First-principles data

According to r²SCAN, Cu2MnSnO4 [P2/m, monoclinic] has a ΔH_f of -1.34 eV atom⁻¹.

According to r²SCAN, LiMgTi2TaC2O3 [P63mc, hexagonal] has a ΔH_f of -2.06 eV atom⁻¹.